nitrogen substituting for oxygen together with added hydrogen near the amorphous Al₂O₃/amorphous InGaZnO₄ interface, 6.5 Å into the a-InGaZnO₄ from interface 1 by HISS (remark: one site in one model; includes a wider rearrangement of the stack; the passivant doesn't stay bonded at the defect; an unsure charge correction; not checked against measurements) -> E_b(H) at constant q = +4 (vs. free H atom, E_b > 0 means bound) 4.26 eV
Si vacancy with added H near the interface of nitrided SiO2 on 4H-SiC(11-20), 2.2 Å from interface 1, 4H-SiC side by HISS (remark: one site in one model; not checked against measurements) -> E_b(H) at constant q = -2 (vs. free H atom, E_b > 0 means bound) 4.53 eV
aluminum dangling bond with three N neighbours plus an added H atom, near the interface of Si₃N₄ grown on the polar faces of Al₀.₂₅Ga₀.₇₅N, in the Al₀.₂₅Ga₀.₇₅N layer, 0.7 Å from its metal-polar (0001) boundary with Si₃N₄ (interface 1) by r²SCAN (remark: one site in one model; a lower structure may be missing; not checked against measurements) -> energy gain on capture of a neutral H atom from vacuum (Fermi level at the centre of the Al₀.₂₅Ga₀.₇₅N gap, positive if exothermic) 2.58 eV, E_b vs. free H atom (E_F = E_c of Al₀.₂₅Ga₀.₇₅N, > 0 if bound) 3.65 eV